DFT results

interstitial O near the interface of amorphous HfO2 on amorphous SiO2, 1.8 Å into the amorphous HfO2 from interface 2, bonded to 4 Hf at charge +2, bonded to 2 Hf + 1 Si at charge -2 | DFT-HSE06 (remark: one site in one model; a metastable level; includes a wider rearrangement of the stack; the defect moves or rebonds away from this site; not converged with the cell's size; this method missed its lab check) | E(+2/+1) − EV, with EV of amorphous HfO2 1.67 eV | EC − Et (+2/+1, a-HfO2) 3.89 eV | E(+2/+1) − EV, with EV of amorphous SiO2 2.16 eV | EC − Et (+2/+1, a-SiO2) 5.31 eV | E(+1/0) − EV, with EV of amorphous HfO2 0.96 eV | EC − Et (+1/0, a-HfO2) 4.60 eV